Simulation summary

formula	space group	case	method	remark	work function [eV]
Al3Ir	P63/mmc	free-standing 0.63 nm diameter [0001] nanowire, 16 atoms per repeat, as Al12Ir4	RPBE on rescaled r2SCAN geometries	this method missed its lab check on elements' work functions; partly reconstructed from the ideal cut; counted from a Fermi level inside its gap	4.33